Computed values

| Compound | Space group | System | Functional | Density of states within about 0.2 eV of the Fermi level [states/eV per atom] |
|---|---|---|---|---|
| Pt3Ti2 (010) surface | Cmcm, no. 63 | slab thickness = 7.1 Å | GGA-PBEsol | 0.634 |